Formula	Symmetry	System	Theory	Workfunction [eV]
In₂Y₃Te₆	R3̄m	(0001)-oriented surface	r2SCAN+rVV10	6.11
CsCl-type GaCo	-	(2 2 1)-oriented surface	DFT-r2SCAN	4.60
FeCoBe2	I4/mmm	(100) surface	DFT-r2SCAN	4.55
La4O3N	Pm-3m	(110) surface	DFT-r2SCAN	2.34
Ru₃Ti₃AsP₂	Pnma	(0 1 1)-oriented surface	r2SCAN+rVV10	4.16
WNb₄Si₃	I4/mcm	(1 1 0)-oriented surface	DFT-r2SCAN	4.52
InY₃CN	P6₃mc	(101̄0)-oriented surface	DFT-r2SCAN	3.00
Zn₂CoMn	Immm	(1 1 2)-oriented surface	DFT-r2SCAN	4.66